low-density non-crystalline InGaZnO$_4$ (mass density 4.75 g/cm³), Zn atom (bonded to 4 O; 3.83 Å from the defect) at interstitial H (charge -1; as H on metal; nearest metals Ga at 1.6 Å, In at 2.6 Å, Zn at 2.7 Å, In at 3.4 Å and Ga at 3.6 Å) by r²SCAN (remark: such values missed their lab check; a learned potential made the glass; usually not the lowest form at this charge) => quadrupole coupling C_Q of ⁶⁷Zn 23.7 MHz, field-gradient asymmetry η 0.40